[DD-r²SCANH] In3AlP2As2 (#38), +1.5% uniaxial strain along [001]: calculated smallest direct gap = 1.424 eV
[HSE] Sc2Zr2Cd (#139): electronic density of states near the Fermi level (within about 0.2 eV) = 0.911 states/eV per atom
[GGA-PBEsol] Ta2Si (#140), +2.4% uniaxial strain along [100], other dimensions held (remark: without LO-TO splitting): highest-frequency Γ mode without LO–TO splitting = 431 cm⁻¹
[HISS] Zn3In3As2PTe3 (#8): incompressibility = 59 GPa